Simulation summary

Within r²SCAN, a defect pair of a substitutional B impurity at the Mg site and the O vacancy in MgO (Fm-3m) (Cs-symmetric defect, net charge +1) is found to have a mean separation of the defect's boron atom from 2 neighbouring oxygen atoms of 1.426 angstrom and a net μ_spin of 0 μB.